Calculated properties

Within r2SCAN+rVV10//rev-vdW-DF2, the dissociation of adsorbed SiH3CH3 into adsorbed SiH2CH3 and H on the Cl-covered, Si-terminated NbSi2(10-12) surface (9.1 Cl nm⁻²) (A = 1.53 nm²) (remark: the same calculation in rev-vdW-DF2 missed its lab check on clean surfaces' barriers; the surface itself rearranges; the layer rearranges into a higher form than its reference, and a lower one may exist; the layer rearranges into a lower form than its reference; the layer has a lower arrangement that the search missed; the search may have missed a lower arrangement of the layer; may include a further rebuilding of the surface; the barrier may be far too high, as the top wasn't joined to the reactant; getting through the layer probably has a higher barrier; no saddle, as the path falls straight to the products) is found to have a maximum of the proposed path's energy profile (separately adsorbed products set to zero) of 0.40 eV.

Within RPBE//rev-vdW-DF2, bond cleavage in N2O* yielding N2* and O* on the (111) facet of Ir after preadsorption of 1.9 C5H4Et per nm² (A = 1.61 nm²) (remark: no saddle was found on the path) is found to have a maximum of the proposed path's energy profile (separately adsorbed products set to zero) of 1.90 eV and a highest energy on the proposed pathway, relative to the vapour-phase reactant of 0.33 eV.

Ni(CH2CHCH2)* → Ni(CH2CCH2)* + H* on the Ni-terminated (100) surface of δ-Ni2Si (b < a < c setting) with 8.6 SiCl/nm² preadsorbed (A = 1.05 nm²) was studied in r2SCAN+rVV10//rev-vdW-DF2 (remark: the same calculation in rev-vdW-DF2 missed its lab check on clean surfaces' barriers; an adsorbed state may be short-lived; the layer has a lower arrangement that the search missed; counts from the reactant's rearranged layer; the top may be too high, as its layer is in a higher form than the reactant's; a lower path may have been missed; no saddle, and the path may rise further), where its maximum of the proposed path's energy profile (separately adsorbed products set to zero) equals 1.47 eV.

Within optB88-vdW//rev-vdW-DF2, the reaction AlH(CH3)2* → AlH(CH3)* + CH3* on Al-terminated γ-TiAl(110) precovered with 3.7 CH3CH(CH3)O per nm² (A = 1.37 nm²) (remark: the same calculation in rev-vdW-DF2 missed its lab check on clean surfaces' barriers; the layer rearranges into a higher form than its reference, and a lower one may exist; the search may have missed a lower arrangement of the layer; the barrier may be far too high, as the top wasn't joined to the reactant; no saddle, as the path falls straight to the products; further bonds break past the saddle) is found to have a maximum of the proposed path's energy profile (separately adsorbed products set to zero) of 1.47 eV.

Within RPBE//rev-vdW-DF2, HCOOH* → COOH* + H*, Ru(10-15), 2.4 Me-amd nm⁻² precoverage (1.69 nm² cell, Me-amd: N,N'-dimethylacetamidinate) (remark: no saddle, as the path falls straight to the products) is found to have a maximum of the proposed path's energy profile (separately adsorbed products set to zero) of 1.04 eV.

Within RPBE//rev-vdW-DF2, the bond-breaking step O3* → O2* + O* on chlorine-precovered rhodium (211), 5.6 Cl nm⁻² (A = 1.07 nm²) (remark: an adsorbed state may be short-lived; no saddle, as the path falls straight to the products; a reactant or product has no intact minimum) is found to have a maximum of the proposed path's energy profile (separately adsorbed products set to zero) of 1.20 eV.

Within rev-vdW-DF2, the elementary step Si3H8* → SiH3SiH2SiH2* + H* on the Si termination of tetragonal WSi2(112) at 18.5 nm⁻² W precoverage (A = 1.24 nm²) (remark: this method missed its lab check on clean surfaces' barriers; an adsorbate has partly split; an adsorbed state may be short-lived; the layer is metastable; no saddle, as the path falls straight to the products; a reactant or product has no intact minimum; further bonds break past the saddle) is found to have a maximum of the proposed path's energy profile (separately adsorbed products set to zero) of 0.16 eV.